First-principles data

1. Ba2ReH7 (Cm): vdW-DF-cx softest optical mode frequency at q = 0 (negative if unstable) 34.99 1/cm
2. YCuOS (R3̄m): DFT-PBEsol softest optical mode frequency at q = 0 (negative if unstable) 83.97 1/cm
3. BaV₂F₆ (P3̄1m): SevenNet-l3i5 (machine-learned potential) (remark: not the ground state) softest optical mode frequency at q = 0 (negative if unstable) 88.01 1/cm
4. Ca₂FeO₃ (P3̄m1): DFT-PBEsol softest optical mode frequency at q = 0 (negative if unstable) 116.2 1/cm
5. SiF₄ (I4̄3m): DFT (LDA) softest optical mode frequency at q = 0 (negative if unstable) 155.0 1/cm
6. KAgZrF₆ (P312): PET-MAD-S 1.6 (machine-learned potential) softest optical mode frequency at q = 0 (negative if unstable) 26.62 1/cm
7. MgGeN₂ (R3̄m): N12 softest optical mode frequency at q = 0 (negative if unstable) 211.1 1/cm
8. Na₂ZnSiS₂Se₂ (Fmm2): DFT-HSE06 softest optical mode frequency at q = 0 (negative if unstable) 67.79 1/cm
9. HfZrSiP (R3m): PET-OMat-S (machine-learned potential) softest optical mode frequency at q = 0 (negative if unstable) 140.6 1/cm
10. SrCaAuCu (Amm2): DFT-PBEsol softest optical mode frequency at q = 0 (negative if unstable) 88.22 1/cm, EPC constant λ 0.251, mean free path of electrons at 300 K 11.72 nm
11. Ag₂Ga₂S₃Te (C2), +0.75% isotropic strain within the (010) plane: DFT-HSE06 softest optical mode frequency at q = 0 (negative if unstable) 34.41 1/cm
12. ZrAgAl (P6̄m2): DFT-r2SCAN softest optical mode frequency at q = 0 (negative if unstable) 109.2 1/cm
13. GaN (R3m): DFT-r2SCAN softest optical mode frequency at q = 0 (negative if unstable) 90.29 1/cm, mean electronic dielectric constant ε∞ 5.478, mean long-wavelength refractive index 2.341, birefringence Δn (ne − no) 0.015; vs experimental value: GaN (wurtzite, P63mc): electronic permittivity 5.35 (high-frequency), refractive index 2.5 (298 K, near band gap energy)
14. YCuSeTe (R3̄m): DFT-PBEsol softest optical mode frequency at q = 0 (negative if unstable) 14.80 1/cm
15. CaPd₂Sn (P4/mmm): PET-OMat-S (machine-learned potential) softest optical mode frequency at q = 0 (negative if unstable) 45.87 1/cm
16. CsCl-type RhIn, +0.8% isotropic strain within the (110) plane: DFT-r2SCAN softest optical mode frequency at q = 0 (negative if unstable) 163.1 1/cm